DFT results

r²SCAN run on B_i in amorphous Ta75Si25, relaxed from the largest voids, site-averaged (remark: a learned potential made the glass) finished: B Bader charge at the local minimum = -1.72 e, volume of the Bader basin of B at its resting site = 11.8 Å^3, magnetic moment of B at rest = 0 μ_B, nearest-neighbour distance from B at its equilibrium position = 2.13 Å
r²SCAN run on B_i in amorphous Ru50Ti50, relaxed from the largest voids, site-averaged (remark: a learned potential made the glass) finished: B Bader charge at the local minimum = -1.05 e, volume of the Bader basin of B at its resting site = 10.9 Å^3, magnetic moment of B at rest = 0 μ_B, nearest-neighbour distance from B at its equilibrium position = 2.13 Å